amorphous InGaZnO4 generated with a cooling rate of 270 K/ps, Ga atom (bonded to 5 O; 3.68 Å from the defect) at interstitial H (charge +1; as a hydroxyl; nearest metals Zn at 2.3 Å, In at 2.6 Å, Ga at 2.6 Å, Zn at 2.7 Å and In at 3.0 Å) / r²SCAN (remark: such values missed their lab check; a learned potential made the glass) / ⁷¹Ga quadrupole coupling constant (C_Q) -9.6 MHz / EFG asymmetry parameter η 0.47